Calculated properties

Zr2SnPt (No. 12) (4:4 superlattice) was studied in MACE-MPA-0 (machine-learned potential), where its formation energy equals -0.72 eV/atom.
Within DFT-HSE06, Ag2ScAlO4 (No. 13) (2:2 superlattice) is found to have a formation energy of -2.18 eV/atom.
Nb2SeS (No. 25) (1:1 superlattice) was studied in SOGGA, where its formation energy equals -0.92 eV/atom.
ZrSeHBr (R3m) was studied in RPA@r2SCAN, where its formation energy equals -1.30 eV/atom.
Mo6MgCd (P-4m2) (2 + 2 superlattice) was studied in OFR2 (remark: doubtful: it includes the strain energy of another functional's geometry), where its formation energy equals 0.30 eV/atom.
V4C2SnGe (No. 187) (1:1 superlattice) was studied in DFT-r2SCAN, where its formation energy equals -0.48 eV/atom.
orthorhombic IrSi was studied in RPA@r2SCAN, where its formation energy equals -0.65 eV/atom. In the lab, it shows a formation enthalpy of -134 kJ/mol (298 K).
Within DFT-PBEsol, VGeO2 (No. 166) (remark: doubtful) is found to have a formation energy of -1.72 eV/atom.
Within DFT-r2SCAN, L10 NiFe (P4/mmm) is found to have a formation energy of -0.10 eV/atom.
ZrWSe4 (No. 8) was studied in rVV10, where its formation energy equals -0.73 eV/atom.
Within DFT-PBEsol, CdPbZr6 (No. 123) (1:1 superlattice) is found to have a formation energy of -0.16 eV/atom.
Within PET-OMat-S (machine-learned potential), Nb2RuCo3 (No. 166) is found to have a formation energy of -0.13 eV/atom.
Within PET-OMat-S (machine-learned potential), VFePt2 (No. 123) is found to have a formation energy of -0.41 eV/atom.
Within DFT-r2SCAN, MnCoSi (P63/mmc) (remark: doubtful) is found to have a formation energy of -0.39 eV/atom.
Within MACE-MPA-0 (machine-learned potential), FePdNi4 (No. 164) (1:1 superlattice) is found to have a formation energy of 0.05 eV/atom.
Mg2ScN (No. 166) was studied in DFT-PBEsol, where its formation energy equals -0.33 eV/atom.
Sc3Ru2Co (No. 65) was studied in AM05 (remark: doubtful: it includes the strain energy of another functional's geometry), where its formation energy equals -0.41 eV/atom.
Within DFT-HSE06, Ag2AlGaO4 (P-3m1) (3 + 3 superlattice) is found to have a formation energy of -1.65 eV/atom.
Li2AgSb (F-43m) was studied in LAK (remark: doubtful: it includes the strain energy of another functional's geometry), where its formation energy equals -0.40 eV/atom.
Within DFT-PBEsol, MgZnC (No. 123) (4:4 superlattice) is found to have a formation energy of 0.47 eV/atom.
Sc3Hf (No. 11) was studied in TM (remark: doubtful: it includes the strain energy of another functional's geometry), where its formation energy equals 0.02 eV/atom.
Within DFT-r2SCAN, TiNi2Ge2 (No. 139) is found to have a formation energy of -0.38 eV/atom.
Within PET-OMAD-S (machine-learned potential), BaCaCuZn4Ge3 (Pmm2) (1 + 1 superlattice) is found to have a formation energy of -0.33 eV/atom.
Within r2SCAN+rVV10, NbMoNi6 (No. 164) (2:2 superlattice) (remark: doubtful: it includes the strain energy of another functional's geometry) is found to have a formation energy of -0.12 eV/atom.
Ti2TaNb (No. 11) (2:2 superlattice) was studied in optB88-vdW (remark: doubtful: it includes the strain energy of another functional's geometry), where its formation energy equals 0.05 eV/atom.
A15 V3Ir (Pm-3n) was studied in OFR2 (remark: doubtful: it includes the strain energy of another functional's geometry), where its formation energy equals -0.53 eV/atom.
Within DFT-r2SCAN, Sr4SeSTe2 (No. 25) is found to have a formation energy of -2.19 eV/atom.
Within PET-MAD-S 1.6 (machine-learned potential), CaMgSbH (No. 187) is found to have a formation energy of -0.67 eV/atom.
rhombohedral MoS2 was studied in HSE06+D3(BJ), where its formation energy equals -1.08 eV/atom. When MoS2 (P63/mmc) is measured, the formation enthalpy is -65.8 kcal/mol (298 K).
CsKBa2Sb2 (No. 164) (1:1 superlattice) was studied in DFT-PBEsol, where its formation energy equals -0.81 eV/atom.
Sc2Zr3Ti3P4 (No. 25) (1:1 superlattice) was studied in DFT-r2SCAN, where its formation energy equals -1.14 eV/atom.
Hf3Zr3CN (No. 149) (2:2 superlattice) was studied in DFT-PBEsol, where its formation energy equals -0.74 eV/atom.